Computed values

ordered Na0.5Li0.5In0.5Ga0.5S2 (space group #82)
functional: mTASK
calculated E_gap: 4.6 eV

InCu3Ni2Sn2 (space group #12)
functional: DFT (PBEsol)
calculated E_gap: 0.0 eV

Na2InGaSe4 (space group I-4), (100) surface, 16.8 Å film
functional: HSEsol
calculated E_gap: 2.2 eV

Cr9CoIr2 (space group #71)
functional: DFT (PBEsol)
calculated E_gap: 0.0 eV

HfZr2Rh3, (001)-cut slab, about 15 Å thick (on the ordered crystal's own axes), with Ni for the outermost Rh
functional: OFR2
calculated E_gap: 0.0 eV

In2MnHfTiS6 (space group #5)
functional: HSE06 hybrid DFT
calculated E_gap: 0.6 eV

Cs3Cl2Br(11-20) slab (space group #164), 9.9 Å film
functional: HSE06@PBE
calculated E_gap: 5.0 eV

LuAgTe2 (space group P-421m), (100) surface, 10.3 Å film
functional: DFT (PBEsol)
calculated E_gap: 0.5 eV